Computed values

Crystal	Space group	Case	Method	Remark	Vertical luminescence energy for conduction-band electron capture, initial defect charge +1 [eV]	Vertical excitation energy from the defect level to the CBM, initial charge state 0 [eV]	Vertical luminescence energy for valence-band hole capture, initial defect charge 0 [eV]	Vertical valence-band-to-defect transition energy, initial charge +1 [eV]
diamond cubic Si	Fd-3m	B on Si's site next to Se on Si's site, net spin 0 μB at charge +1 and 1 μB at charge 0	DD-r²SCAN	such values missed their lab check	0.32	0.38	0.77	0.83